GaRh2Hf in P4/mmm, no. 123, neutral N at an interstitial site, relative to the pure elements, supercell of 32 atoms by BEEF-vdW (remark: doubtful: it includes the strain energy of another functional's geometry) → formation energy 0.84 eV
Sn2InCu in P4/mmm, no. 123, neutral Sn-on-Cu antisite, relative to the pure elements, supercell of 32 atoms by HSE (remark: doubtful: it includes the strain energy of another functional's geometry) → formation energy 1.06 eV
tetragonal YOCl in P4/nmm, no. 129, neutral Y vacancy, relative to the pure elements, supercell of 24 atoms by r²SCAN → formation energy 14.11 eV
ordered W0.25Mo0.75S0.5Se1.5 in Pm, no. 6, neutral Se-on-S antisite (next to 2 Mo and 1 W), relative to the pure elements, supercell of 24 atoms by rVV10 → formation energy 0.58 eV
ordered CaZn2In0.5Ga1.5 in P-4m2, no. 115, neutral Zn vacancy (site 1 of 3), relative to the pure elements, supercell of 30 atoms by HSE (remark: doubtful: it includes the strain energy of another functional's geometry) → formation energy 1.35 eV
Ca2GeP2 in Cmc21, no. 36, neutral Ca-on-Ge antisite, relative to the pure elements, supercell of 30 atoms by HSE (remark: doubtful: it includes the strain energy of another functional's geometry) → formation energy -0.69 eV
ZnRh9Nb2 in P4/mmm, no. 123, neutral Nb-on-Zn antisite, relative to the pure elements, supercell of 48 atoms by r²SCAN → formation energy -1.63 eV
Pt2Hf2Sc in P4/mbm, no. 127, neutral Hf-on-Sc antisite, relative to the pure elements, supercell of 30 atoms by HSE (remark: doubtful: it includes the strain energy of another functional's geometry) → formation energy 0.30 eV
Al2CuIr2CrZr2 in P-4m2, no. 115, neutral Cu-on-Ir antisite (site 1 of 2), relative to the pure elements, supercell of 32 atoms by GGA-PBEsol → formation energy 1.92 eV
W2SSe3 in Imm2, neutral W interstitial, 24-atom cell, from the pure elements by OFR2 (remark: doubtful: it includes the strain energy of another functional's geometry) → formation energy 4.49 eV
PbN2S2 in P212121, no. 19, neutral N vacancy (1-fold site), relative to the pure elements, supercell of 40 atoms by r²SCAN (remark: doubtful: it includes the strain energy of another functional's geometry) → formation energy 0.06 eV
Ni2SrGe in P63/mmc, no. 194, neutral Ni-on-Ge antisite, relative to the pure elements, supercell of 32 atoms by GGA-PBEsol → formation energy 1.65 eV
YMnRuC2 in I-4m2, neutral Ru vacancy, 25-atom cell, from the pure elements by DFT-LDA (remark: doubtful: it includes the strain energy of another functional's geometry) → formation energy 1.89 eV
MnCoLaSr2O7 in I4mm, no. 107, neutral Sr vacancy (9-fold site), relative to the pure elements, supercell of 48 atoms by BLYP (remark: doubtful: it includes the strain energy of another functional's geometry) → formation energy 6.03 eV
SnGaAg14 in Amm2, no. 38, neutral Ag vacancy (site 4 of 7), relative to the pure elements, supercell of 32 atoms by GGA-PBEsol → formation energy 0.95 eV
Zr3W3Al2C4 in P3m1, neutral W-on-Zr antisite (site 3 of 3), 48-atom cell, from the pure elements by HSE (remark: doubtful: it includes the strain energy of another functional's geometry) → formation energy 2.96 eV
InSrBa2O in P4/mmm, no. 123, neutral Ba vacancy, relative to the pure elements, supercell of 40 atoms by r2SCAN+SOC → formation energy 1.54 eV
In3AgAuPdY3 in P3, no. 143, neutral Y-on-In antisite, relative to the pure elements, supercell of 27 atoms by HSE (remark: doubtful: it includes the strain energy of another functional's geometry) → formation energy 0.99 eV
V2MoRu in P4/mmm, neutral V-on-Ru antisite, 32-atom cell, from the pure elements by DFT-LDA (remark: doubtful: it includes the strain energy of another functional's geometry) → formation energy 0.21 eV
ordered Sn0.3125Ge0.5625Si0.125 in Cm, no. 8, neutral Ge vacancy (site 7 of 9), relative to the pure elements, supercell of 48 atoms by PET-OMat-S (machine-learned potential) → formation energy 2.32 eV
Cs2SiS3 in C2/m, no. 12, neutral S-on-Si antisite, relative to the pure elements, supercell of 36 atoms by PBEsol+D3(BJ) (remark: doubtful: it includes the strain energy of another functional's geometry) → formation energy 3.18 eV
Al2CoTa in P4/mmm, no. 123, neutral Co vacancy, relative to the pure elements, supercell of 32 atoms by HSE (remark: doubtful: it includes the strain energy of another functional's geometry) → formation energy 0.62 eV
Al8In in I4/mmm, no. 139, neutral In-on-Al antisite (next to 10 Al and 2 In), Al-rich limit, 27-atom supercell by vdW-DF2 → formation energy -0.11 eV
Ta2ZrK3O9 in P-3m1, no. 164, neutral O self-interstitial, relative to the pure elements, supercell of 45 atoms by MACE-MPA-0 (machine-learned potential) → formation energy 1.09 eV